First-principles data

free-standing (111) slab of polar orthorhombic (Pca21) HfO₂ with 3 cation layers, polar c axis, F⁻ adsorption on the positive face and F-for-O substitution on the negative face, 1 of each per 45 Å² surface cell by r2SCAN+rVV10 (remark: not checked against measurements) => average nearest-neighbour bond length in cation plane 1 starting from the polarisation's positive face 2.111 Å, average nearest-neighbour bond length in cation plane 2 starting from the polarisation's positive face 2.129 Å, average nearest-neighbour bond length in cation plane 3 starting from the polarisation's positive face 2.106 Å
free-standing (010) slab of polar orthorhombic (Pca21) ZrO₂ with 8 cation layers, polarization along c, H₂O adsorbed on both sides, 2 per side per 27 Å² surface cell by r2SCAN+rVV10 (remark: not checked against measurements) => mean cation–anion bond length in cation layer 1 (numbered from the surface, average of the two faces) 2.139 Å, mean cation–anion bond length in cation layer 2 (numbered from the surface, average of the two faces) 2.150 Å, mean cation–anion bond length in cation layer 3 (numbered from the surface, average of the two faces) 2.150 Å, mean cation–anion bond length in cation layer 4 (numbered from the surface, average of the two faces) 2.149 Å
m-Hf₀.₅Zr₀.₅O₂ (101) slab in vacuum (P21/c, 12 cation layers), plane-by-plane Hf/Zr ordering, uncovered surfaces by r2SCAN+rVV10 (remark: not checked against measurements) => mean cation–anion bond length in cation layer 1 (numbered from the surface, average of the two faces) 2.027 Å, mean cation–anion bond length in cation layer 2 (numbered from the surface, average of the two faces) 2.113 Å, mean cation–anion bond length in cation layer 3 (numbered from the surface, average of the two faces) 2.132 Å, mean cation–anion bond length in cation layer 4 (numbered from the surface, average of the two faces) 2.133 Å, mean cation–anion bond length in cation layer 5 (numbered from the surface, average of the two faces) 2.133 Å, mean cation–anion bond length in cation layer 6 (numbered from the surface, average of the two faces) 2.133 Å